{"compound": "α-cristobalite SiO2(101) with 4.9 single silanols per nm²", "system": "band of the Si-O stretch of O bonded to Hf and Si (mixed with the Hf-O stretch of O bonded to Hf and Si; one mode per cell) at the reacting site before the step O-HfCl3* + Me2NNH2 → O-HfCl2(NHNMe2)* + HCl (earlier: HfCl4 binds at O-H and loses Cl as HCl), 1.6 nm² cell", "method": "rev-vdW-DF2", "remark": "such values missed their lab check in r2SCAN+rVV10", "harmonic wavenumber [cm-1]": 999}
{"compound": "(OH + H)/Si(100)-(2×1) with one pair on every dimer and all pairs oriented alike along the row", "system": "band of the Hf-O stretch of O bonded to Hf and Si (mixed with the motion of the slab's own bonds; Si-O stretch of O bonded to Hf and Si; one mode per cell) at the reacting site before the step O-H* + O-HfCl3* → (O)2HfCl2* + HCl (earlier: HfCl4 binds at O-H and loses Cl as HCl), cell area 1.2 nm²", "method": "r2SCAN+rVV10", "harmonic wavenumber [cm-1]": 494, "harmonic wavenumber with D in place of H [cm-1]": 494}